Ag8Zn4Ga (space group C2/m) by r2SCAN meta-GGA → energy of formation -0.01 eV per atom
RbPt3 (space group #59) by r2SCAN meta-GGA → nearest neighbours (Pt–Pt) 2.60 Å, nearest neighbours (Rb–Pt) 3.33 Å
Na(C2H5O2N)(NO3) (glycine sodium nitrate) (space group #9) by r2SCAN meta-GGA → mean electron mass 5.10 electron masses
Fe2P-type Pt2Ge by r2SCAN meta-GGA → absorption of a small sphere in water (400 to 700 nm) 13 μm²/μm³, absorption of a small sphere in water (700 to 1350 nm) 3.8 μm²/μm³
MgRhGe4 (space group #140) by r2SCAN meta-GGA → interband ε2 (3 eV) 19, interband ε2 (5 eV) 11
LaIrSn3 (space group #31) by r2SCAN meta-GGA → nearest neighbours (Ir–Sn) 2.58 Å, nearest neighbours (La–Ir) 3.23 Å
Mo2CuAl5 (space group #123) by r2SCAN meta-GGA → resistivity times mean free path along worst axis 84.1 ×10⁻¹⁶ Ω m²
CaNi2Sb2 (space group I4/mmm) by r2SCAN meta-GGA → field gradient Vzz (Ca) -0.49 ×10²¹ V/m², field gradient's asymmetry (Ca) 0.00, quadrupole coupling size (Ca) 0.484 MHz, highest NQR line (Ca) 0.104 MHz, field gradient Vzz (Ni) 0.98 ×10²¹ V/m², field gradient's asymmetry (Ni) 0.00